Ba$_{2}$Br$_{5}$SbSr$_{2}$ (Immm) was studied in r2SCAN, where its directionally averaged hole effective mass (harmonic mean) equals 0.670 m_0, its largest normal-mode wavenumber at the simulation cell's Brillouin-zone center equals 142.7 1/cm and its formation energy referenced to the C2/m phases of Sr$_{4}$SbBr$_{5}$ and Ba$_{4}$SbBr$_{5}$ equals -20.43 meV per atom.
Within r2SCAN, CaH$_{4}$Mg$_{3}$N$_{4}$ (P2) (remark: doubtful) is found to have a directionally averaged hole effective mass (harmonic mean) of 1.810 m_0.
BrCl$_{5}$Cs$_{2}$Po (I4mm) was studied in LDA, where its directionally averaged hole effective mass (harmonic mean) equals 2.099 m_0.
AlAs$_{4}$GaInY (Pm) was studied in LDA, where its directionally averaged hole effective mass (harmonic mean) equals 0.718 m_0.